r²SCAN+SOC gives Ba2PbF6 (Immm) a hole mass (harmonic mean over directions) of 3.041 m_e. DFT (PBEsol) gives Be2CdHgSe4 (I-4) a hole mass (harmonic mean over directions) of 0.326 m_e, a shear modulus (Hill average) of 28.86 GPa, a Young's modulus (Hill average) of 75.27 GPa, an elastic constant C11 of 94.33 GPa and an elastic constant C12 of 53.47 GPa. rVV10 gives AgGaP2Se5S (P1) (remark: doubtful: the gap is so narrow that the bands may be inverted) a hole mass (harmonic mean over directions) of 0.655 m_e. r2SCAN meta-GGA predicts that Mg2Cd3ZnSe6 (C222) has a hole mass (harmonic mean over directions) of 0.368 m_e. r2SCAN meta-GGA gives Cs2HfBr4I2 (I4/mmm) (remark: doubtful) a hole mass (harmonic mean over directions) of 1.106 m_e. HSE12s gives MgAs2 (I4122) a hole mass (harmonic mean over directions) of 0.331 m_e, a shear modulus (Hill average) of 20.99 GPa, a Young's modulus (Hill average) of 54.02 GPa, an elastic constant C11 of 51.83 GPa, an elastic constant C12 of 37.19 GPa and an elastic constant C13 of 29.38 GPa. r2SCAN meta-GGA predicts that In2CN2O2 (P63/mmc) (remark: doubtful) has a hole mass (harmonic mean over directions) of 1.409 m_e. r2SCAN meta-GGA predicts that K2AlH5 (P4/mmm) has a hole mass (harmonic mean over directions) of 0.964 m_e. r2SCAN meta-GGA gives SrMgNH (R3m) (remark: doubtful) a hole mass (harmonic mean over directions) of 2.050 m_e. DFT (PBEsol) predicts that CaCd2Zn2Se5 (R3m) has a hole mass (harmonic mean over directions) of 0.288 m_e. r2SCAN meta-GGA predicts that YGaCO (R-3m) has a hole mass (harmonic mean over directions) of 0.292 m_e. BLYP predicts that LiHfNO (Pmmn) (remark: doubtful) has a hole mass (harmonic mean over directions) of 0.435 m_e. DFT (PBEsol) predicts that Ca2BN2Cl (R-3m) (remark: doubtful) has a hole mass (harmonic mean over directions) of 4.093 m_e. r2SCAN meta-GGA predicts that K2Ca2IBr5 (Amm2) (remark: doubtful) has a hole mass (harmonic mean over directions) of 1.462 m_e. DFT-LDA gives KLaSe2 (R-3m) (on the lattice of RbLaSe2) a hole mass (harmonic mean over directions) of 0.606 m_e. DFT (PBEsol) predicts that SnTiSiGeO7 (P1) has a hole mass (harmonic mean over directions) of 1.485 m_e, a shear modulus (Hill average) of 57.04 GPa, a Young's modulus (Hill average) of 145.4 GPa, a Poisson's ratio (Hill average) of 0.275 and a longitudinal speed of sound in a polycrystal of 6.247 km/s. DFT (PBEsol) predicts that CdHgZnS3 (P3m1) has a hole mass (harmonic mean over directions) of 0.176 m_e, a shear modulus (Hill average) of 19.83 GPa, a Young's modulus (Hill average) of 53.97 GPa, an elastic constant C11 of 92.22 GPa and an elastic constant C12 of 47.43 GPa. rVV10 predicts that Hf4Se7S (Cm) has a hole mass (harmonic mean over directions) of 0.271 m_e. r²SCAN+SOC gives BaLaAgS3 (Cmcm) a hole mass (harmonic mean over directions) of 0.664 m_e. r2SCAN meta-GGA predicts that CdHg4Zn3S8 (P3m1) has a hole mass (harmonic mean over directions) of 0.325 m_e. TM predicts that Ga2AlP2Sb (I-4m2) has a hole mass (harmonic mean over directions) of 0.204 m_e. DFT (PBEsol) gives LiTaF6 (C2/m) (remark: doubtful) a hole mass (harmonic mean over directions) of 4.056 m_e. r²SCAN+D3(BJ)-ATM gives BiSbNb2O8 (P-1) a hole mass (harmonic mean over directions) of 1.831 m_e. DFT-LDA predicts that SnSi4Ge5 (Imm2) (remark: doubtful: the gap is so narrow that the bands may be inverted) has a hole mass (harmonic mean over directions) of 0.157 m_e. DFT-LDA gives NaGeNO (Pmmn) (remark: doubtful) a hole mass (harmonic mean over directions) of 0.677 m_e. DFT (PBEsol) gives Cu2ZnY2Se5 (Cm) (remark: doubtful) a hole mass (harmonic mean over directions) of 0.940 m_e. DFT-LDA predicts that PbAlBHfSe6 (R3) has a hole mass (harmonic mean over directions) of 0.791 m_e. r2SCAN meta-GGA predicts that Cu2InAlSeS3 (P1) has a hole mass (harmonic mean over directions) of 0.552 m_e. DFT (PBEsol) gives BeZn4S5 (I-4m2) a hole mass (harmonic mean over directions) of 0.408 m_e, a shear modulus (Hill average) of 38.66 GPa, a Young's modulus (Hill average) of 100.3 GPa, an elastic constant C11 of 141.5 GPa and an elastic constant C12 of 37.56 GPa. r2SCAN meta-GGA gives Pb2HgSeS2 (C2/c) a hole mass (harmonic mean over directions) of 0.403 m_e, a shear modulus (Hill average) of 15.68 GPa, a Young's modulus (Hill average) of 40.68 GPa, a Poisson's ratio (Hill average) of 0.297 and a longitudinal speed of sound in a polycrystal of 2.640 km/s. r2SCAN meta-GGA gives YGaAlN3 (P63mc) a hole mass (harmonic mean over directions) of 1.261 m_e. r2SCAN meta-GGA gives BeCd3SeTe3 (P3m1) a hole mass (harmonic mean over directions) of 0.312 m_e.